When ordered Ga0.4Al0.6P0.8As0.2 (R3m) is calculated with revTPSS, the electron effective mass m* is 0.33 m₀.